Simulation summary

We ran DFT-r2SCAN on MoSe2TaTe2 [P3m1] ((0001) in-plane biaxial strain of -1.6%) and found that its density of states within about 0.2 eV of the Fermi level is 0.474 states/eV per atom.
When Hg2MgS6Zn3 [Cm] is calculated with DFT-HSE06, the highest zone-centre vibration of the computed cell is 356.9 cm⁻¹ and the energy of mixing from HgZn2S3 and HgMg2S3 in the R3m structure is 3.079 meV/atom.